Within r2SCAN meta-GGA, CrFeB8 (space group #14) is found to have a B0 of 270 GPa.